B2 RhGa [Pm-3m], gap: HSE06, wavelength: 193, period: 100, width: 30, height: 150
functional: Meep, on r²SCAN
wire-grid extinction ratio at 193 nm: 29.9 dB
wire-grid transmittance at 193 nm: 27 %

rhombohedral CrFe$_{11}$Si$_4$ [R-3m], gap: HSE06, wavelength: 193, period: 100, width: 30, height: 150
functional: an index that was given by hand
remark: with an index that was given by hand
wire-grid extinction ratio at 193 nm: 21.1 dB
wire-grid transmittance at 193 nm: 30 %
film's refractive index n at 193 nm: 1.71
film's extinction coefficient k at 193 nm: 2.13

cubic In$_3$SbTe$_3$ [I4$_1$32]
functional: Meep, on r²SCAN+rVV10
wire-grid extinction ratio at 193 nm: 16.0 dB
wire-grid transmittance at 193 nm: 26 %

chalcopyrite CuAlSe$_2$ [I-42d], gap: HSE06, wavelength: 193, period: 100, width: 30, height: 200
functional: Meep, on r²SCAN with the gap of HSE06
wire-grid extinction ratio at 193 nm: 43.6 dB
wire-grid transmittance at 193 nm: 8 %